Computed values

Task: estimate the HSE06 result for the (001) surface of Ta-Mo compound Ta₄Mo in No. 139 (8.2 Å thick layer).
Answer: computed electronic band gap 0.00 eV

Q: What does r2SCAN+SOC give for the (110) surface of Mg-La compound MgLa₂ in No. 123 (5.3 Å thick layer)?
A: The computed electronic band gap is 0.00 eV.

Task: estimate the r2SCAN+SOC result for TiAgAl2 in I-4m2.
Answer: computed electronic band gap 0.00 eV

Q: What does r2SCAN+D3(BJ)-ATM+SOC give for the ScHf₃C₂S₂(11-20) surface in No. 156 (8.4 Å thick layer)?
A: The computed electronic band gap is 0.00 eV.

Task: estimate the r2SCAN result for the (110) surface of Fe₂Nb₂O₇ (iron niobium oxide) in No. 12 (10.0 Å thick layer).
Answer: computed electronic band gap 0.57 eV

Task: estimate the HSE06 result for the (010) surface of LaO₂ (lanthanum oxide) in No. 12 (6.1 Å thick layer).
Answer: computed electronic band gap 3.47 eV

Task: estimate the HSE06 result for the B2 thorium monoantimonide(110) surface (13.5 Å thick layer).
Answer: computed electronic band gap 0.00 eV

Task: estimate the HSEsol result for RbKLiAs in P21/m.
Answer: computed electronic band gap 1.31 eV